{"compound": "Hg3Fe8Mn2", "space_group": "P-4m2", "method": "r2SCAN", "mean surface energy of the equilibrium shape [J/m²]": 0.77, "share of the equilibrium shape on its main form of face [%]": 63, "elongation of the equilibrium shape": 1}